Simulation summary

Compound & System & Theory & Result \\
\hline
gas-phase reaction Mo(N(CH3)2)4 + cyclo[CH2SiH2CH2SiH2] → Mo(CH2SiH2CH2SiH2N(CH3)2)(N(CH3)2)3 & second reactant: a molecular model of a carbosilane ring of two Si; surface modeled: a low-k organosilicate & ωB97X-D3(BJ) & net atomic charge of Mo in the product from Hirshfeld population analysis 0.62 e; Si Hirshfeld charge (reaction site, product) 0.35 e \\
the gas-phase reaction MoOF4 + Si(NH2)4 → Mo(OSi(NH2)3)(NH2)F4 & second reactant: a molecular model of an amino group; surface modeled: silicon nitride & ωB97X-D3(BJ) & net atomic charge of Mo in the product from Hirshfeld population analysis 1.03 e; net atomic charge of Si in the product from Hirshfeld population analysis 0.53 e \\
the gas-phase reaction Mo(MeCp)(CO)(NO) + HOSiH2OSiH2OH → MoH(OSiH2OSiH2OH)(MeCp)(CO)(NO) & second reactant: a molecular model of a pair of neighbouring silanols; surface modeled: silica & ωB97X-D3(BJ) & net atomic charge of Mo in the product from Hirshfeld population analysis 0.53 e \\
gas-phase addition Mo((CH3)3CN)2(N(CH3)2)2 + H2 → MoH((CH3)3CNH)((CH3)3CN)(N(CH3)2)2 & - & ωB97X-D3(BJ) & net atomic charge of Mo in the product from Hirshfeld population analysis 0.71 e \\